{"formula": "adsorbate-free Mo(110)", "case": "surface Mo atom (bonded to 10 Mo, and to O and Cl of the adsorbate; 0.2 Å above the adsorbate-free surface's top heavy atom) beside intact adsorbed MoO2Cl2, surface coverage 0.89 nm⁻²", "xc": "RPBE ΔSCF on r2SCAN+rVV10 geometries", "remark": "its lab check passed, but had no case like this; partly dissociated, with a bond stretched by over 18%; at best metastable, as a reacted form is lower", "core-level Mo 3d5/2 binding energy (from the Fermi level, calibrated to one measured line) [eV]": 228.06, "core-level Mo 3d5/2 binding-energy shift (relative to the substrate's own line) [eV]": 0.17}